- Mg4La4CdHg3In4 (P-43m): PBEsol (remark: doubtful: differences from other cells or methods may come from unequal k-meshes, smearings or other settings) Voigt–Reuss–Hill shear modulus 15.58 GPa, VRH Young's modulus 42.71 GPa, single-crystal elastic constant C11 70.35 GPa, single-crystal elastic constant C12 47.42 GPa, single-crystal elastic constant C44 19.14 GPa
- MgCu2O3 (Pmmn), +2.25% shear strain between [001] and [010]: PBEsol electronic density of states near the Fermi level (within about 0.4 eV) 0.358 states/eV per atom, strain energy 0.532 meV per atom, shear stress 0.767 GPa
- PbZrSe3 (Pnma): PET-OMAD-S (machine-learned potential) (remark: without LO-TO splitting) highest phonon wavenumber at q = 0 (without LO–TO splitting) 243 cm⁻¹
- V6RhGa (Pm-3), -1.5% biaxial strain parallel to (110): PBEsol computed Eg 0.0 eV